Calculated properties

[HSE06] C49 hafnium disilicide, Pb_{Si} (next to 4 Hf and 4 Si), 25% Pb doping: near-Fermi-level density of states (DOS, window half-width ≈ 0.4 eV) = 0.242 states/eV per atom
[r2SCAN] Ag3GaMgZn [#11], (100)-oriented surface, 14.8 Å thick layer: surface energy γ = 1.01 J/m²
[PET-MAD-S 1.6 (machine-learned potential)] Hf2RuTa [#123], Sc_{Hf}, 1-in-16 replacement: substitution energy E_sub = 0.19 eV
[HSE06] LiNbO3-type magnesium titanium trioxide [#161], Sr_{Ti}, 1-in-8 replacement (remark: doubtful: it includes the strain energy of another functional's geometry): substitution energy E_sub = 7.89 eV
[PBEsol] Cs3GaF6 [R-3], S substituting for F, 1 in 24: net magnetic moment of the simulation cell (spin only) = 1 μ_B, maximum site-projected spin moment = 0.594 μ_B
[HSE06] FeI12Y7 [#148]: calculated widest band gap in the vicinity of the Fermi level = 0.380 eV, calculated E_gap (HOMO-LUMO) = 0.380 eV, maximum site-projected spin moment = 1.759 μ_B
[HSE12s] YZrCo2 [P4/mmm], (110) surface, 4.5 Å film (remark: doubtful: it includes the strain energy of another functional's geometry): surface energy γ = 1.79 J/m²
[PBEsol] Cd5SSe4 [C2/m]: formation energy from the elements = -0.48 eV per atom
[r²SCAN+D4] BaSrTe2 [#160], (11-20)-oriented surface, 4.7 Å thick layer: surface energy γ = 0.53 J/m²
[PBEsol] LaNiS3Sc [#11], (010)-oriented surface, 7.5 Å thick layer: surface energy γ = 1.02 J/m²
[LDA] BrCsHgI2 [#11]: calculated band gap = 2.01 eV
[PBEsol+DMFT] InMg2MoO6 [#146]: largest screened d-shell local moment in the paramagnetic phase = 0.835 μ_B, instantaneous d-shell moment (maximum over sites) = 1.629 μ_B
[PBEsol+DMFT] WO3 [P4/nmm], Fe substituting for W, 25% Fe: largest screened d-shell local moment in the paramagnetic phase = 2.380 μ_B, instantaneous d-shell moment (maximum over sites) = 2.735 μ_B
[EV93] PtSSi [#29]: harmonic average of the effective mass of holes over crystal directions = 0.414 mₑ
[r2SCAN] MoRh11Ti4 [#123], middle dopant pair: near-Fermi-level density of states (DOS, window half-width ≈ 0.4 eV) = 0.837 states/eV per atom, defect pairing energy (negative when pairing is favourable) = 0.174 eV
[TM] Ta4Nb3VW4Mo4 [Amm2] (remark: doubtful: it includes the strain energy of another functional's geometry): formation energy from the elements = -0.10 eV per atom